Calculated properties

HSE06 on r2SCAN geometries gives a Ga atom (bonded to 4 O; 3.51 Å from the defect) at interstitial H (charge -1; as H on metal; nearest metals In at 1.7 Å, In at 2.0 Å, Ga at 2.6 Å, Ga at 2.7 Å and Ga at 3.5 Å) in amorphous In-Ga-Zn-O (In:Ga:Zn = 3:2:1) (remark: such values missed their lab check; a learned potential made the glass; usually not the lowest form at this charge) a quadrupole interaction constant C_Q of the ⁷¹Ga nucleus of -21.5 MHz.
LAK on r2SCAN geometries gives a Ga atom (bonded to 4 O at 1.80 to 1.85 Å) in low-density amorphous InGaZnO$_4$ (5.53 g/cm³) (quenched, defect-free, sample ID 7) (remark: such values missed their lab check; a learned potential made the glass) a quadrupole interaction constant C_Q of the ⁷¹Ga nucleus of 15.0 MHz.